First-principles data

tetragonal PtTl2SiSe4 (I4/mcm) / r2SCAN+rVV10 / net magnetic moment: 0.00 μB per atom
K<sub>2</sub>Cu<sub>3</sub>S<sub>3</sub> (No. 189) / r²SCAN / net magnetic moment: 0.00 μB per atom
LiMgIn<sub>2</sub> (No. 139) / GGA-PBEsol / net magnetic moment: 0.00 μB per atom
Au<sub>5</sub>Cd (No. 189) / r²SCAN / net magnetic moment: 0.00 μB per atom
thallium indium diselenide (No. 10) / r2SCAN+rVV10 / net magnetic moment: 0.00 μB per atom
KNbSe<sub>2</sub> (No. 186) / r2SCAN+rVV10 / net magnetic moment: 0.00 μB per atom
K3TaSe4 (I-43m) / r²SCAN / net magnetic moment: 0.00 μB per atom
Li3BaHg2 (P6/mmm) / GGA-PBEsol / net magnetic moment: 0.00 μB per atom
rubidium thiocyanate (No. 57) / r2SCAN+rVV10 / net magnetic moment: 0.00 μB per atom
CaSc<sub>2</sub>CuC<sub>4</sub> (No. 71) / GGA-PBE / net magnetic moment: 0.00 μB per atom
Th<sub>4</sub>Ge<sub>3</sub> (No. 166) / r²SCAN (remark: the magnetic order is undecided) / net magnetic moment: 0.00 μB per atom
Li2SbAsTe4 (R-3m) / r2SCAN+rVV10 / net magnetic moment: 0.00 μB per atom
LiBaAuBiAs (No. 129) / r²SCAN / net magnetic moment: 0.00 μB per atom
CuInSnS<sub>4</sub> (No. 74) / HSE / net magnetic moment: 0.00 μB per atom
Ca2YCd2 (P4/mbm) / r²SCAN / net magnetic moment: 0.19 μB per atom
Yb<sub>2</sub>TlPb<sub>2</sub> (No. 65) / r²SCAN / net magnetic moment: 0.00 μB per atom
Ba<sub>2</sub>CuPdF<sub>2</sub> (No. 160) / r²SCAN / net magnetic moment: 0.00 μB per atom
PbNiF8 (P-1) / r2SCAN+rVV10 / net magnetic moment: 0.00 μB per atom
RuZn<sub>3</sub> (No. 194) / r²SCAN / net magnetic moment: 0.00 μB per atom
Ti4NbC4N (C2/m) / r²SCAN / net magnetic moment: 0.00 μB per atom
BaNb<sub>6</sub>O<sub>16</sub> (No. 38) / r²SCAN / net magnetic moment: 0.00 μB per atom
Ca<sub>2</sub>MgF<sub>6</sub> (No. 149) / r²SCAN / net magnetic moment: 0.00 μB per atom
LiPdH3 (Pm-3m) / GGA-PBE / net magnetic moment: 0.00 μB per atom
TcRuSi<sub>2</sub> (No. 225) / r²SCAN / net magnetic moment: 0.00 μB per atom
TlBi<sub>3</sub>O<sub>4</sub>Cl<sub>2</sub> (No. 38) / r²SCAN / net magnetic moment: 0.00 μB per atom
NaInTi2O6 (Pmc21) / r²SCAN / net magnetic moment: 0.00 μB per atom
PbCl2-type BaBrCl (Pnma) / r2SCAN+rVV10 / net magnetic moment: 0.00 μB per atom
LiSc<sub>3</sub>O (No. 221) / r²SCAN / net magnetic moment: 0.21 μB per atom
Ta<sub>5</sub>O<sub>11</sub> (No. 115) / r2SCAN+rVV10 / net magnetic moment: 0.00 μB per atom
BaPtC3 (P-3m1) / r²SCAN / net magnetic moment: 0.00 μB per atom
LiVIrGa (No. 216) / r2SCAN+rVV10 / net magnetic moment: 0.00 μB per atom
uranyl metaborate (No. 15) / r2SCAN+rVV10 / net magnetic moment: 0.00 μB per atom